First-principles data

Sr2TiSnO6 (P4/mcc, #124) by rigid-ion Morse (force field) (remark: doubtful) => E − E(I4/m ordering) 3.746 meV per atom
strontium gallium tantalate (P4/mcc, #124) by DFT (LDA) (remark: doubtful: it includes the strain energy of another functional's geometry) => E − E(I4/m ordering) 28.75 meV per atom